DFT results

When interstitial ruthenium diffusion in bixbyite yttrium sesquioxide (path: the lowest for long-range travel, charge +2) is calculated with DFT (PBEsol) (remark: a change of spin could lower the barrier; the supercell may bias an open shell's anisotropy; not checked against measurements), the strain derivative of the migration barrier for biaxial strain in the (001) plane (tensile positive), minimum over orientations is -184 meV/%, the dE_m/dε for in-plane biaxial strain, (001) plane (ε > 0 in tension, max. over orientations) is 108 meV/%, the smallest signed change in migration barrier per unit tensile strain over all orientations, uniaxial stress along [110] is -159 meV/% and the maximum strain derivative of the migration barrier over orientations, uniaxial stress along [110] (tensile strain positive) is 94 meV/%.